Simulation summary

Calculations on parallel bilayer WS2 on the sliding pathway with initial state AbA BcB and final state AbA CaC (biaxial strain ε = +1%, site order: bottom to top, uppercase = anion) with rev-vdW-DF2 (remark: not checked against measurements) yield a maximum interlayer shear stress of 493 MPa.
Calculations on a sliding vdW heterobilayer (top layer SnS2, bottom layer HfS2, 0° twist, initial stacking AbC AbC, final stacking AbC BcA) (sites labeled bottom to top, uppercase for anions and lowercase for cations, strained to the same lattice parameter) with optB86b-vdW (remark: not checked against measurements) yield a τ_max for interlayer sliding out of AbC AbC stacking of 403 MPa.
With r2SCAN+rVV10, we obtain for a bilayer of MoSiGeN4 (N-Si-N-Mo-N-Ge-N from the bottom) on MoSiGeN4 (N-Ge-N-Mo-N-Si-N from the bottom) sliding from AbBcBbA BaAcAaB to AbBcBbA CbBaBbC stacking (sites labeled bottom to top, uppercase for anions and lowercase for cations) (remark: not checked against measurements) a peak interlayer shear stress (out of AbBcBbA BaAcAaB stacking) of 1366 MPa.
With DFT-LDA, we obtain for a bilayer of WSiGeN4 (N-Ge-N-W-N-Si-N from the bottom) on MoSi2N4 sliding from AbBcBbA BaAcAaB to AbBcBbA CbBaBbC stacking (sites labeled bottom to top, uppercase for anions and lowercase for cations, strained to the same lattice parameter) (remark: not checked against measurements) a peak interlayer shear stress (out of AbBcBbA BaAcAaB stacking) of 1129 MPa.